Computed values

Al1 Br3 H2 S1 [P21, #4] / r²SCAN+rVV10 / mass per unit volume: 3.01 g/cm³ / cohesive energy: 3.10 eV per atom [lab value: Al1 Br3 H2 S1 (P-3m1): density 2.81 g/cm³ (X-ray density)]
Dy1 S2 Sb3 Se4 [P21/m, #11] / r²SCAN+rVV10 / mass per unit volume: 5.87 g/cm³ / E_compound − E_competing phases: 45 meV per atom
B2 C1 S1 [I-42d, #122] / DFT-r2SCAN / mass per unit volume: 3.09 g/cm³ / E_compound − E_competing phases: 78 meV per atom / cohesive energy: 5.94 eV per atom
O3-LiCoO2 / r²SCAN+U / mass per unit volume: 5.10 g/cm³ / E_compound − E_competing phases: -58 meV per atom [lab value: density 5.16 g/cm³ (α-NaFeO2 type)]
Bi1 Se6 W3 [P-6m2, #187] / DFT-r2SCAN / mass per unit volume: 8.61 g/cm³ / E_compound − E_competing phases: 66 meV per atom / cohesive energy: 4.62 eV per atom / electronic DOS g(E_F): 0.10 per eV per atom
Mo3 Ta1 [P4/mmm, #123] / DFT-r2SCAN / mass per unit volume: 12.06 g/cm³ / E_compound − E_competing phases: 6 meV per atom / cohesive energy: 6.35 eV per atom / electronic DOS g(E_F): 0.46 per eV per atom
N3 Nb1 O2 Sc1 Ta1 [Cmc21, #36] / DFT-r2SCAN / mass per unit volume: 6.28 g/cm³ / E_compound − E_competing phases: 25 meV per atom / cohesive energy: 6.95 eV per atom
Ca2PbGeTe4 [Pm] / r²SCAN+rVV10 / mass per unit volume: 5.74 g/cm³ / E_compound − E_competing phases: 33 meV per atom / cohesive energy: 3.77 eV per atom